r2SCAN run on FeAl [P4/mmm], (110) surface, ending in FeAl over FeAl finished: outward relaxation of surface Fe atoms relative to the slab center = -0.09 Å, outward relaxation of surface Al atoms relative to the slab center = 0.19 Å
r2SCAN run on Zr5BN4 [I4/m], (310) surface, ending in Zr5BN4 over Zr5BN4 finished: outward relaxation of surface N atoms relative to the slab center = -0.03 Å, outward relaxation of surface B atoms relative to the slab center = 0.11 Å